First-principles data

Task: estimate the r2SCAN result for a substitutional Ni impurity at the Au site (Ni_{Au}) (next to 1 Au, 4 Bi, 4 Cu and 1 Sn) in BiSnCu2Au2 in I4mm, #107 (1 in 10).
Answer: density of states within about 0.4 eV of the Fermi level 0.336 states/eV per atom

Task: estimate the LDA result for CoRuSc2 in Fm-3m, #225.
Answer: density of states within about 0.4 eV of the Fermi level 0.863 states/eV per atom